crystal & case & functional & remark & potential energy U, with U = 0 for the slab at rest and the projectile infinitely far away [eV] \\
\hline
bare (100)-oriented TiN surface & one impact of a neutral 25 eV H atom, incident along the normal, aimed at a point 0.1 Å from the highest Ti atom, on a line that passes 0.10 Å from Ti 0.2 Å below the top and 0.10 Å from N 2.2 Å below the top, slab at 0 K, at the moment of the greatest force on the projectile & RPBE on r2SCAN geometries & not checked against measurements; the pseudopotentials make the closest collision's repulsion too high; one trajectory, not a mean; leaves out the loss to the electrons, which may be larger & 24.57 \\
rearranged a-Si$_{3}$N$_{4}$ + F + NH system & one impact of a neutral 15 eV Ar atom, normally incident, offset 0.1 Å from the centre of the widest interatomic gap at the top, straight-line path 0.24 Å from the H 1.7 Å below the top and 0.37 Å from the N 2.5 Å below the top, T$_{s}$ = 0 K, at maximum projectile force & r2SCAN+rVV10 on r2SCAN geometries & not checked against measurements; one trajectory, not a mean; a learned potential made the glass & 5.13 \\